Computed values

GGA-PBEsol predicts that Co3NiSi8 [Cmmm] has a longest Co bond length in the first coordination shell of 2.309 Å.

GGA-PBEsol predicts that Pd$_2$PtCo$_3$O$_6$ (palladium platinum cobalt oxide) [#12] (biaxially strained by +1.5% in the (010) plane) has a longest Co bond length in the first coordination shell of 1.915 Å and an ε$_{zz}$ (z normal to the (010) plane) of -1.265 %.

GGA-PBE gives FeCoPtNi intermetallic [#47] (biaxially strained by -1% in the (001) plane) a longest Co bond length in the first coordination shell of 2.621 Å and an ε$_{zz}$ (z normal to the (001) plane) of 0.973 %.

GGA-PBEsol predicts that CoWP (cobalt tungsten phosphide) [#62] has a longest Co bond length in the first coordination shell of 2.305 Å.

GGA-PBE predicts that La2Co3 [Cmce] has a longest Co bond length in the first coordination shell of 2.457 Å.

GGA-PBEsol gives CoMoGe$_2$ (cobalt molybdenum germanide) [#4] (under uniaxial strain of +1% in the [010] direction) a longest Co bond length in the first coordination shell of 3.035 Å and an average strain perpendicular to the loading direction of -0.322 %.

GGA-PBEsol predicts that Co$_2$PtNiSi$_4$ (cobalt platinum nickel silicide) [#6] (biaxially strained by -3% in the (001) plane) has a longest Co bond length in the first coordination shell of 2.854 Å and an ε$_{zz}$ (z normal to the (001) plane) of 2.847 %.

GGA-PBE gives RuCoNi$_2$Si$_8$ (ruthenium cobalt nickel silicide) [#10] (P = 2.5 GPa) a longest Co bond length in the first coordination shell of 2.326 Å and a relative volume variation of -1.627 %.